Task: estimate the HSE12s result for trigonal Cu-Al compound Cu$_{2}$Al$_{3}$ in P$\bar{3}$m1 (using the Pt$_{2}$Al$_{3}$ cell parameters).
Answer: calculated band gap 0.0 eV